| Compound | Space group | System | Theory | Remark | net p-electron spin within the atom's projector augmented-wave sphere [electrons] |
|---|---|---|---|---|---|
| monoclinic HfO2 | P21/c | S_{O}–Ti_{Hf}, charge +1, spin 1/2, on the O site with 3 Hf at a mean 2.08 Å, about C1 symmetry, nucleus: O with 3 Hf at 2.07 to 2.13 Å, 3.05 Å from the atom with the most spin | HSE | this charge is never the stable one | 0.018 |